DFT results

Compound; Space group; Case; Method; Remark; Result
ordered In0.4Al0.6As0.8P0.2; R3m, No. 160; -; DFT (PBEsol); -; "harmonic average of the effective mass of holes over crystal directions 0.158 m_e; shear modulus (VRH average) 34.48 GPa; Hill Young's modulus EH 88.31 GPa; elastic stiffness constant C11 119.1 GPa; elastic stiffness constant C12 43.66 GPa"
Pd2CuSn4; R-3m, No. 166; (10-10) plane strained biaxially by +1.6%; MACE-MPA-0 (machine-learned potential); -; V/N 21.8 Å^3/atom
ordered In0.5Al1.5NAs; P3m1, No. 156; -; DFT (PBEsol); -; "elastic stiffness constant C44 31.78 GPa; isotropic Poisson ratio (VRH) 0.332; polycrystalline longitudinal sound velocity 5.723 km s⁻¹; transverse wave speed cT in a polycrystalline solid 2.869 km s⁻¹; Debye temperature derived from elastic moduli 370.0 K"
GaAl3N3P; Cm, No. 8; (010) plane strained biaxially by +3%; HSE06 hybrid DFT; -; calculated bandgap energy 0.00 eV
CdHfN2; R-3m, No. 166; (0001) plane strained biaxially by +1.6%; r2SCAN meta-GGA; -; "strain-induced change in total energy 8.917 meV atom⁻¹; mean biaxial stress (tension positive) 6.893 GPa"
CaGeF6; Fm-3m, No. 225; -; DFT (PBEsol); doubtful; harmonic average of the effective mass of holes over crystal directions 4.454 m_e
SrSnF6; P312, No. 149; [11-20]–[1-100] shear strain: +5.4%; r2SCAN+D3(BJ)-ATM; -; εs 6.3
In3BN2P2; P-4m2, No. 115; (001) plane strained biaxially by -1.5%; DFT (PBEsol); -; calculated bandgap energy 0.00 eV
ordered CaCuSb0.5As0.5; Imma, No. 74; -; DFT (PBEsol); -; V/N 20.6 Å^3/atom
GaAlS2Se; Cm, No. 8; ε_[010] = -2.4%, uniaxial; GW (G0W0@HSE06); -; calculated minimum direct band gap 3.533 eV
V4Mo; R-3m; at 4 GPa; HSE06 hybrid DFT; -; calculated bandgap energy 0.00 eV
Zr2AgAs4; P-4m2; -; PET-OMat-S (machine-learned potential); -; lowest q = 0 optical phonon frequency ν_opt (minus sign if imaginary) 57.66 cm⁻¹
Zn5Se3STe; Cm; +2% biaxial strain in the (001) plane; r2SCAN meta-GGA; without LO-TO splitting; highest phonon wavenumber at q = 0 (without LO–TO splitting) 298 cm⁻¹
CoNiMn2; P4/mmm, No. 123; -; r2SCAN meta-GGA; -; "average DOS within approximately ±0.4 eV of the Fermi level 0.472 states/eV per atom; spin polarization ratio near the Fermi energy 56.86 %; ω_max(Γ) of the simulation cell 310.9 cm⁻¹; maximum local spin moment 3.484 Bohr magnetons; mixing energy relative to NiMn and CoMn in the Pm-3m structure -41.44 meV atom⁻¹"
Cs2SN2; R-3m, No. 166; -; AM05; -; incompressibility 17 GPa
BaTi2P2; I4/mmm, No. 139; -; PET-OMat-S (machine-learned potential); -; enthalpy of formation -1.04 eV atom⁻¹